reaction W((CH3)3CN)2* → W(CH3C(CH2)(CH3)N)((CH3)3CN)* + H* on Si-terminated tetragonal WSi2(112) by r2SCAN+rVV10//rev-vdW-DF2 (remark: this method puts whole depositions too far uphill) => ΔE_rxn (species adsorbed separately) -0.84 eV
surface decomposition of CH₃NCCH₂* to CH₃NCCH* + H* on the Al termination of RuAl(100) by optB88-vdW//rev-vdW-DF2 (remark: not checked against measurements) => ΔE_rxn (species adsorbed separately) 0.66 eV
the reaction Ru(C2H5)(CO)* → Ru(C2H5)* + CO* on Ru(0001) by optB88-vdW//rev-vdW-DF2 (remark: this method puts whole depositions too far uphill) => ΔE_rxn (species adsorbed separately) -0.13 eV
hydroxylated m-ZrO₂(1̄11) with 4.5 × 10¹⁴ bridging OH/cm², reaction MoO2Cl2 → MoO2Cl* + Cl*, 1.33 nm² cell by optB88-vdW//r2SCAN+rVV10 (remark: not checked against measurements; other bonds change too) => energy change of reaction from isolated reactants to adsorbed products -2.32 eV
surface reaction MoO(C₂H₄)Cl₂_ads → MoOCl₂_ads + C₂H₄_ads over Mo(110) by r2SCAN+rVV10//rev-vdW-DF2 (remark: this method puts whole depositions too far uphill) => ΔE_rxn (species adsorbed separately) -0.07 eV
the reaction SiClCH3* → CH3* + SiCl* on Si-terminated TaSi2(10-12) by optB88-vdW//rev-vdW-DF2 (remark: not checked against measurements) => ΔE_rxn (species adsorbed separately) -0.20 eV
amorphous Al₂O₃ surface bearing 7.2 OH groups per nm², reaction [C2H5O]* + MoF6 → F* + [C2H5O]MoF5 at a full inhibitor layer of ethanol (bound by EtOH + OH* → C2H5O* + H2O; 5.4 per nm²), 1.11 nm² cell by optB88-vdW//r2SCAN+rVV10 (remark: not checked against measurements; one patch of a glass that a learned potential made; the slab has a lower form) => energy change of reaction from isolated reactants to adsorbed products -1.74 eV, overall energy change of reaction from isolated reactants to isolated products -0.76 eV
CH₂N* dissociation to HCN* + H* on Si-terminated IrSi(011) (cell axes ordered b < a < c) by rev-vdW-DF2 (remark: not checked against measurements) => ΔE_rxn (species adsorbed separately) 0.03 eV
CO₂* dissociation to CO* + O* on O/Rh(111) with an initial coverage of 9.9 O atoms/nm², 1.01 nm² cell by r2SCAN+rVV10//rev-vdW-DF2 (remark: not checked against measurements; the layer rearranges into a higher form than its reference, and a lower one may exist; the search may have missed a lower arrangement of the layer; the slab's lower magnetic state isn't used) => ΔE_rxn (species adsorbed separately) 1.16 eV
breakdown of CHCHCHCHCH already adsorbed on Al/Rh-terminated RhAl(110) into CHCHCH* and C₂H₂* by r2SCAN+rVV10//rev-vdW-DF2 (remark: not checked against measurements) => ΔE_rxn (species adsorbed separately) -0.12 eV
the reaction Al(CH3)F2* → AlF2* + CH3* on Al-terminated Al3Ti(110) by r2SCAN+rVV10//rev-vdW-DF2 (remark: this method puts whole depositions too far uphill) => ΔE_rxn (species adsorbed separately) 0.68 eV
splitting of an adsorbed H₂O₂ molecule into 2 OH adspecies on Ir(111) by rev-vdW-DF2 (remark: not checked against measurements) => ΔE_rxn (species adsorbed separately) -2.38 eV
CNH₂(ads) → CNH(ads) + H(ads) on Si-terminated RhSi(011) (MnP type, axes b < a < c) by RPBE//rev-vdW-DF2 (remark: not checked against measurements) => ΔE_rxn (species adsorbed separately) 0.01 eV
reaction Al(N(CH3)2)2(EtCp)* → Al(N(CH3)2)(EtCp)* + N(CH3)2* on Al/Ni-terminated NiAl(110) by optB88-vdW//rev-vdW-DF2 (remark: this method puts whole depositions too far uphill) => ΔE_rxn (species adsorbed separately) 0.20 eV
surface decomposition of SiH₄* to SiH₃* + H* on the Si termination of NbSi₂(101̄2) by rev-vdW-DF2 (remark: not checked against measurements) => ΔE_rxn (species adsorbed separately) -0.51 eV
elementary step AlCl₂I* → AlCl₂* + I* at the Al/Sc-terminated (111) surface of Al₃Sc by RPBE//rev-vdW-DF2 (remark: this method puts whole depositions too far uphill) => ΔE_rxn (species adsorbed separately) -0.18 eV
bare W(110) slab, reaction SiH(NMe2)3 → SiH(NMe2)2* + NMe2* (SiH(NMe2)3 = tris(dimethylamino)silane) at a full inhibitor layer of (dimethylamino)trimethylsilane (bound by SiMe3(NMe2) → SiC5H14N* + ½ H2; 2.0 per nm²), 1.48 nm² cell by r2SCAN+rVV10 (remark: not checked against measurements; other bonds change too; the inhibitors move aside, over an unknown barrier) => energy change of reaction from isolated reactants to adsorbed products 0.52 eV
amorphous HfO₂ surface bearing 6.7 OH groups per nm², reaction SiMe3(NEt2) → SiMe3* + NEt2* (SiMe3(NEt2) = (diethylamino)trimethylsilane), 1.19 nm² cell by ωB97M-V//r2SCAN+rVV10 (remark: not checked against measurements; a product has no bond to the surface, and might desorb; one patch of a glass that a learned potential made) => energy change of reaction from isolated reactants to adsorbed products -0.56 eV
clean TiN(100), reaction RuO4 → RuO3* + O* at a full inhibitor layer of trimethoxy(propyl)silane (bound by Si(nPr)(OMe)3 → SiC5H13O2* + CH3O*; 1.7 per nm²), less one molecule per cell,, 1.78 nm² cell by r2SCAN+rVV10 (remark: not checked against measurements; its electronic state is in doubt; other bonds change too) => energy change of reaction from isolated reactants to adsorbed products -9.27 eV
methylated amorphous SiO2 (a model of SiOCH), with 2.8 Si-CH3 and 1.4 OH per nm², reaction [C2H3O2]* + Ru(C6H6)(chd) → [C2H3O2]Ru(C6H6)* + chd (Ru(C6H6)(chd) = (benzene)(1,3-cyclohexadiene)ruthenium) at a full inhibitor layer of acetic acid (bound by AcOH + OH* → C2H3O2* + H2O; 0.7 per nm²), 1.45 nm² cell by optB88-vdW//r2SCAN+rVV10 (remark: not checked against measurements; one patch of a glass that a learned potential made; the separated products may be too high; the slab may have a lower form) => overall energy change of reaction from isolated reactants to isolated products 2.89 eV
dissociation of adsorbed CH₂C(O)CH₂O into adsorbed CH₂C(CH₂)O and O on Cu(111) by optB88-vdW//rev-vdW-DF2 (remark: not checked against measurements) => ΔE_rxn (species adsorbed separately) 0.29 eV
dissociation of adsorbed CHNH into adsorbed HCN and H on Ni(111) by rev-vdW-DF2 (remark: not checked against measurements) => ΔE_rxn (species adsorbed separately) -0.24 eV
a-Si₃N₄ slab terminated by NH₂ (4.3 nm⁻²) and NH (4.3 nm⁻²), reaction CoCp(CO)2 → Co(C5H5)(CO)* + CO (CoCp(CO)2 = dicarbonyl(cyclopentadienyl)cobalt), 1.16 nm² cell by HSE06-D3(BJ)//r2SCAN+rVV10 (remark: not checked against measurements; its edge-sharing tetrahedra may be unusually reactive; one patch of a glass that a learned potential made; the slab has a lower form) => energy change of reaction from isolated reactants to adsorbed products 0.32 eV, overall energy change of reaction from isolated reactants to isolated products 0.54 eV, energy of desorption of the volatile product 0.22 eV
bare Pt(111), reaction MoO2Cl2 → MoO2Cl* + Cl* at a full inhibitor layer of ethanol (bound by EtOH → C2H5O* + ½ H2; 4.2 per nm²), 1.67 nm² cell by rev-vdW-DF2//r2SCAN+rVV10 (remark: not checked against measurements; the inhibitors move aside, over an unknown barrier; the reference layer relaxed to a lower form) => energy change of reaction from isolated reactants to adsorbed products -0.40 eV
Si(100) (2×1) reconstructed surface with every dimer atom capped by one Cl, reaction Cl* + SiMe3(NMe2) → NMe2* + SiMe3Cl (SiMe3(NMe2) = (dimethylamino)trimethylsilane), 1.18 nm² cell by optB88-vdW//r2SCAN+rVV10 (remark: not checked against measurements) => energy change of reaction from isolated reactants to adsorbed products -0.69 eV, overall energy change of reaction from isolated reactants to isolated products -0.30 eV, energy of desorption of the volatile product 0.38 eV
the reaction Al(CH3)2Cl* → Al(CH3)2* + Cl* on Al-terminated θ-CuAl2(001) precovered with 15.7 Al per nm², 1.46 nm² cell by r2SCAN+rVV10//rev-vdW-DF2 (remark: this method puts whole depositions too far uphill; the surface itself rearranges) => ΔE_rxn (species adsorbed separately) 0.14 eV
the reaction CoCp2* → Co(Cp)* + (Cp)* on Co(0001) by rev-vdW-DF2 (remark: this method puts whole depositions too far uphill) => ΔE_rxn (species adsorbed separately) -1.57 eV
borophosphosilicate glass with three B and two P to 14 Si (modelled as Si28B6P4O75), reaction P-O + NH3 → P-NH2 + H-O of one molecule with one P-O bond, mean over 3 typical bonds by r2SCAN+rVV10 (remark: this method missed its lab check on reaction energies; the glass is a bond-switching model) => reaction energy ΔE referenced to the isolated molecule and the bare glass, negative if favorable 0.00 eV
Si0.5Ge0.5(100)-(2×1), with one F on each dimer atom, etch step F(g) → F (on its neighbour Si), with the surface's Si-Si parted (the first reaction of F• near the Ge-Si dimer bond of (*Ge)2(*SiF)GeF), 1.22 nm² cell by RPBE//r2SCAN+rVV10 (remark: not checked against measurements; a structure isn't fully relaxed; its electronic state is in doubt; one random arrangement of the alloy) => reaction energy from the separated reactants to the product -3.48 eV
elementary step SiF₃* → SiF₂* + F* at the Ni/Si-terminated (111) surface of NiSi by rev-vdW-DF2 (remark: not checked against measurements) => ΔE_rxn (species adsorbed separately) -0.27 eV
reaction Si2H6* + Br* → SiH3SiH2* + HBr* on Si/Ti-terminated C54-TiSi2(131) (axes a < b < c) by RPBE//rev-vdW-DF2 (remark: not checked against measurements; an adsorbate has partly split) => ΔE_rxn (species adsorbed separately) 1.56 eV
otherwise H-covered 4H-SiC(11-20), reaction SiH3* → SiH2* + H* (decomposition of an adsorbed fragment; the group's H moves to a surface C atom that is bonded to its site) at two bonded surface atoms (Si-SiH3 and bare C), 1.07 nm² cell by HSE06-D3(BJ)//r2SCAN+rVV10 (remark: not checked against measurements) => energy of reaction -0.68 eV